Simulation summary

orthorhombic TaAgAl (space group Imma); PET-OMat-S (machine-learned potential) (remark: without LO-TO splitting); top zone-centre optical mode: 458 cm^-1